Computed values

Compound, Space group, Method, Remark, Result
K₂PdS₂, Cmc2₁, revPBE0, -, Voigt–Reuss–Hill shear modulus 13.56 GPa; VRH Young's modulus 35.73 GPa; max. Γ phonon freq. (computed cell) 330.4 cm⁻¹; Poisson's ratio (Hill) 0.317; polycrystalline longitudinal elastic wave velocity v_l 3.984 km s⁻¹; aggregate shear-wave velocity V_S 2.061 km s⁻¹
BaLaRu2Ge2, P4mm, PET-OMAD-S (machine-learned potential), -, Voigt–Reuss–Hill shear modulus 29.69 GPa; VRH Young's modulus 77.78 GPa; C11 155.6 GPa; C12 54.20 GPa; C13 36.37 GPa; C33 83.21 GPa
BaMoPO₆, P312, PBEsol, not the ground state, Voigt–Reuss–Hill shear modulus 44.15 GPa; VRH Young's modulus 117.4 GPa; C11 252.0 GPa; C12 141.1 GPa; C13 55.05 GPa; C33 129.9 GPa
Hf4LiCu, Cmmm, PET-OMat-S (machine-learned potential), -, Voigt–Reuss–Hill shear modulus 41.04 GPa; VRH Young's modulus 106.2 GPa; Poisson's ratio (Hill) 0.294; polycrystalline longitudinal elastic wave velocity v_l 3.530 km s⁻¹; aggregate shear-wave velocity V_S 1.908 km s⁻¹; elastic Debye temperature θ_D 236.5 K